Computed values

According to rev-vdW-DF2, the reaction CoCp2* → Co(Cp)* + (Cp)* on Co/Si-terminated CoSi(100) precovered with 5.1 CH3 per nm² (surface cell area 1.56 nm²) (remark: a lower path may have been missed; DFT didn't follow the whole path) has a breaking Co-C bond distance at the TS of 2.87 Å, a ν_imag of the transition state (magnitude, slab frozen) of 103 cm^-1, a Bader charge on the adsorbate in the transition state (net) of -0.09 e and an E_ZPE(TS) − E_ZPE(IS) of -0.06 eV.